Task: estimate the r2SCAN result for Na3LiBi2O6 [C2/m].
Answer: ΔHf -1.46 eV per atom

Q: What does r2SCAN shifted to the HSE06 gap give for Sr3MgGe2O8 [C2/c]?
A: The index of refraction along a at a wavelength of 589 nm is 1.78, the refractive index nb at 589 nm is 1.79 and the refractive index along the c axis at 589 nm is 1.80.

Q: What does r2SCAN give for orthorhombic Pr₃TaO₇ (praseodymium tantalum oxide) [Cmcm, #63]?
A: The Pugh's ratio B/G is 1.74, the speed of sound (longitudinal) is 5.74 km s⁻¹, the transverse wave speed cT is 3.28 km s⁻¹, the average sound speed v_avg is 3.64 km s⁻¹, the ΘD is 443 K and the minimal lattice thermal conductivity (k_min) is 1.1 W/m-K.

Task: estimate the r2SCAN result for K2MgHgF6 [Fm-3m].
Answer: Eg (r2SCAN, no SOC) 3.78 eV

Task: estimate the r2SCAN+rVV10 result for orthorhombic C₂H₁₀BGa [P2₁2₁2₁, #19].
Answer: 4s-projected electron count per Ga site in the occupied bands 0.9, occupied Ga 4s band centre relative to the VBM -4.61 eV, 4p-projected electron count per Ga site in the occupied bands 1.2, 2p-projected electron count per B site in the occupied bands 2.7, occupied B 2p band centre relative to the VBM -1.84 eV and 2p-projected electron count per C site in the occupied bands 3.6

Task: estimate the r2SCAN result for Ag4AuO4 [I4/m].
Answer: stiffness matrix element C11 93.2 GPa, stiffness matrix element C12 77.9 GPa, stiffness matrix element C13 92.5 GPa, stiffness matrix element C33 253 GPa, stiffness matrix element C44 10.0 GPa and stiffness matrix element C66 14.9 GPa

Q: What does r2SCAN give for monoclinic Bi₄V₂O₁₁ (bismuth vanadium oxide) [Cm, #8]?
A: The mean atoms-in-molecules (AIM) basin volume for Bi is 19.6 Å3, the mean atoms-in-molecules (AIM) basin volume for V is 7.5 Å3 and the mean atoms-in-molecules (AIM) basin volume for O is 14.9 Å3.

Q: What does r2SCAN give for orthorhombic MnAl₂Ge (manganese aluminum germanide) [Cmcm, #63]?
A: The ΔHf is -0.09 eV per atom.